compound	space group	system	method	remark	result
amorphous Ga-Zn oxide (Ga:Zn = 5:1)	-	O atom (bonded to 3 Ga; 3.04 Å from the defect) at interstitial H (charge -1; as H on metal; nearest metals Ga at 1.6 Å, Ga at 2.6 Å, Ga at 2.7 Å, Ga at 2.8 Å and Zn at 2.9 Å)	LAK on r2SCAN geometries	such values missed their lab check; a learned potential made the glass; usually not the lowest form at this charge	¹⁷O quadrupole coupling constant (C_Q) 5.74 MHz
bixbyite yttrium oxide	-	Al-on-Y substitution neighboring H in an interstitial position, charge +2, spin 1/2, on the Y site with 6 O at a mean 2.28 Å, about C1 symmetry, nucleus: Al with 4 O at 1.80 to 1.82 Å, part of the defect, 3.09 Å from the atom with the most spin	r2SCAN on HSE06 geometries	-	Voronoi spin population of the atom -0.005 electrons
gas-phase dissociation MgCl(OSiMe3) → Mg(OSiMe3) + Cl	-	-	CCSD(T)//ωB97X-D3(BJ)	not checked against measurements	bond cleavage energy at 0 K 4.79 eV
polar orthorhombic (Pca21) ZrO2 with In on 6.25% of the cation sites and compensating vacancies on 1.56% of the O sites	-	clamped to the polar phase's (001) plane at -2% biaxial strain, in its own lowest orientation, one quasi-random Zr30In2O63 cell	DFT-LDA	not checked against measurements	shortest pseudocubic lattice parameter 4.924 angstrom; intermediate pseudocubic lattice constant 5.108 angstrom; largest of the three pseudocubic cell lengths 5.238 angstrom
Cl on O's site in amorphous In-Zn oxide (In:Zn = 2:1)	-	charge +1, as a chloride ion, with Cl bonded to Zn at 2.34 Å, Zn at 2.53 Å, In at 2.58 Å, In at 2.63 Å	r2SCAN meta-GGA	a learned potential made the glass	highest local vibrational mode frequency of the defect (harmonic, frozen host) 298 1/cm; atoms-in-molecules (AIM) charge on that chlorine atom -0.66 e
orthorhombic ordered Mg0.5Zn0.5O	No. 26	Cd-on-Mg substitution, chemically ordered alloy, elemental reservoirs (Δμ_i = 0 for all species)	r2SCAN with HSE06 band edges	not checked against measurements	defect formation energy with E_F halfway between the VBM and CBM 3.58 eV; q minimizing the formation energy E_f(q) at E_F = E_g/2 above the VBM 0.00 e
indium zinc oxide (amorphous, 1 In per 3 Zn)	-	In atom (with a share of the trapped electrons; neighbours O at 2.12, 2.15, 2.17 and 2.33 Å; nearest metal In at 2.86 Å; 2.04 Å from the defect) at an O vacancy (charge 0; the missing O was bonded to 3 In and 1 Zn; nearest metals In at 1.8 Å, In at 2.0 Å, Zn at 2.5 Å, In at 2.7 Å and In at 3.5 Å)	r2SCAN meta-GGA	such values missed their lab check, which had only other elements; a learned potential made the glass; it may ionize in a larger cell	indium-115 quadrupolar coupling C_Q -260 MHz; electric-field-gradient (EFG) asymmetry η 0.79
clean Ge(001)-2x1	-	reaction AlCl3(g) → AlCl2* + Cl* (dissociative adsorption; the two halves go to the two atoms of one dimer) at whichever two nearby dimer atoms give the lowest path (bare Ge and bare Ge), surface supercell of 2.56 nm²	transition-state theory on r2SCAN+rVV10	this method missed its lab check on barriers; the saddle may be that of another motion	log10[k(300 °C)/s⁻¹], starting from the adsorbed state 7.9; log10[k(400 °C)/s⁻¹], starting from the adsorbed state 8.7; log10[k(500 °C)/s⁻¹], starting from the adsorbed state 9.2
interstitial hydrogen near the interface between amorphous HfO2 and monolayer WSe2	-	0.4 Å into monolayer WSe2 from interface 2, bonded to 1 O in charge state +1 and to 1 Hf in charge state -1	HSE06+D3(BJ)	one site in one model; its depth differs with its charge; this method missed its lab check	U_eff (q = 0) -2.72 eV
amorphous indium gallium zinc oxide with an atomic ratio of In:Ga:Zn = 1:3:6	-	O atom (bonded to 1 Ga and 2 Zn; 2.85 Å from the defect) (the lower in coupling of 2 such) at interstitial H (charge -1; as H on metal; nearest metals Zn at 1.6 Å, Zn at 1.9 Å, Zn at 2.7 Å, Ga at 2.9 Å and Zn at 3.3 Å)	HSE06 on r2SCAN geometries	such values missed their lab check; a learned potential made the glass; usually not the lowest form at this charge; includes a lasting rearrangement of the glass; the sign means little, as η is near 1	¹⁷O quadrupole coupling constant (C_Q) -4.44 MHz
Cl adsorbed on clean Rh(100), coverage 13.9 nm⁻²	-	reaction 1/2 Cl2(g) → Cl(surface), cell area 1.15 nm²	rev-vdW-DF2//r2SCAN+rVV10	r2SCAN+rVV10 missed its lab check; a rebuilt layer, which a real surface needn't reach; r2SCAN+rVV10's magnetism here may be an artefact	average ΔE of reaction over the coverage range from zero to the present coverage -1.44 eV; average ΔE of reaction over the coverage range from 10.5 per nm² to the present coverage -0.49 eV
monoclinic HfO2 with a fluorinated (001) face carrying bridging fluorine at an areal density of 7.6 nm⁻²	-	surface Hf atom (bonded to 4 O and 2 F, and to Cl of the adsorbate; 0.9 Å below the adsorbate-free surface's top heavy atom) beside reacted SiCl4 (split into Cl3Si (on Hf and O) and Cl (on Hf)), surface concentration Γ = 0.95 nm⁻²	r2SCAN ΔSCF on r2SCAN+rVV10 geometries	its lab check passed, but had no case like this; one of several forms of this termination; the surface is metastable, as it has a lower form; other products may be lower; less sure for a transition metal in a compound	Hf 4f7/2 chemical shift referenced to the substrate's own Hf 4f7/2 line 0.62 eV; Hf 4f7/2 core-level shift excluding final-state screening, relative to the same line of the substrate 0.45 eV; Hf 4f7/2 final-state shift vs. the substrate line 0.17 eV